vanadium dioxide (space group #15) / r2SCAN+U / rms displacement along one axis at 298 K (V) 0.065 Å / rms displacement along one axis at 298 K (O) 0.083 Å
hexagonal CsNiF3 (space group P63/mmc) / r2SCAN+U / rms displacement along one axis at 298 K (Cs) 0.161 Å / rms displacement along one axis at 298 K (Ni) 0.117 Å / rms displacement along one axis at 298 K (F) 0.136 Å
Cs3Sr2UTe6 (space group #12) / r2SCAN+rVV10 / rms displacement along one axis at 298 K (Cs) 0.160 Å / rms displacement along one axis at 298 K (Sr) 0.125 Å / rms displacement along one axis at 298 K (U) 0.102 Å / rms displacement along one axis at 298 K (Te) 0.124 Å
Mg2Cr3TiS8 (space group #166) / DFT-r2SCAN / rms displacement along one axis at 298 K (Mg) 0.098 Å / rms displacement along one axis at 298 K (Cr) 0.087 Å / rms displacement along one axis at 298 K (Ti) 0.094 Å / rms displacement along one axis at 298 K (S) 0.094 Å